- O vacancy with added H near the interface of SiO₂ on relaxed Si₀.₂₅Ge₀.₇₅(001), in the amorphous SiO₂, 0.0 Å away from interface 1: HISS (remark: one site in one model; not checked against measurements) ΔE_rxn for passivation at E_F = (E_C + E_V)/2 of Si₀.₂₅Ge₀.₇₅ (molecular H₂ reservoir, negative = exothermic) 1.06 eV
- AlN, As atom occupying a N lattice site (AsN), total magnetic moment 2 μB for q = +2 and 1 μB for q = +1: r2SCAN (remark: the spin is unsure; such values missed their lab check) FWHM at 0 K of the luminescence from electron capture by a centre of charge +2 0.48 eV
- amorphous gallium zinc oxide with an atomic Ga:Zn ratio of 1:2, Zn atom (bonded to 3 O at 1.84 to 2.01 Å), quenched structure 7, no defects: r2SCAN (remark: such values missed their lab check; a learned potential made the glass) ⁶⁷Zn NQCC (C_Q) 53.1 MHz, η_Q 0.50
- amorphous indium zinc oxide with an atomic In:Zn ratio of 1:1, O atom (neighbours In at 2.10 Å (which has 6 O), In at 2.14 Å (5 O), In at 2.15 Å (6 O); 2.86 Å from the defect) at interstitial H (charge -1; as H on metal; nearest metals Zn at 1.6 Å, In at 1.9 Å, Zn at 2.2 Å, In at 3.2 Å and In at 3.2 Å): LAK ΔSCF on r²SCAN geometries (remark: not checked against measurements; a learned potential made the glass; usually not the lowest form at this charge; without the cell's charged background, about 0.2 eV higher per unit of positive charge) O 1s binding energy relative to the average for oxygen in the defect-free film -0.34 eV